Calculated properties

Calculations on copper telluride (CuTe5) in C2/m with rev-vdW-DF2 yield a mass density of 6.88 g/cm³, an energy above the convex hull of competing phases of 37 meV/atom and a DOS at EF of 0.50 per eV per atom.
With r2SCAN meta-GGA, we obtain for intermetallic InSn in I41md a mass density of 7.05 g/cm³, an energy above the convex hull of competing phases of 105 meV/atom, a cohesive energy of the solid of 2.72 eV per atom and a DOS at EF of 0.42 per eV per atom.